Simulation summary

r2SCAN+rVV10 run on N₂ on NH-terminated TiN(111), with 1 ML NH in the next-layer N sites, coverage 1.08 per nm², intact (remark: an idealized termination) finished: shortest non-bonded adsorbate N to surface H distance = 2.56 Å, maximum change in N–N bond length upon adsorption = 0.002 Å
r2SCAN+rVV10 run on MeNH2 adsorbed on Si(111), with one H on each top Si atom, coverage 0.87 per nm², intact finished: shortest non-bonded adsorbate N to surface H distance = 2.64 Å, largest change in C-H bond length on adsorption = -0.007 Å, largest change in N-H bond length on adsorption = 0.002 Å, largest change in C-N bond length on adsorption = -0.001 Å
r2SCAN+rVV10 run on trimethyl(pyrrolidino)silane adsorbed on Si0.5Ge0.5(100)-(2×1), with one H on each dimer atom, coverage 0.82 per nm², intact (remark: one random arrangement of the alloy) finished: shortest non-bonded adsorbate N to surface H distance = 2.30 Å
r2SCAN+rVV10 run on SiMe2(NMe2)2 adsorbed on amorphous SiO2 with 4.1 Si-CH3 per nm², coverage 0.69 per nm², intact (remark: one small patch, and a learned potential made the glass) finished: shortest non-bonded adsorbate N to surface H distance = 2.53 Å, largest change in Si-N bond length on adsorption = 0.013 Å